ordered Cd0.25Zn0.75Se (Amm2) by DFT-PBEsol => formation energy -0.6 eV per atom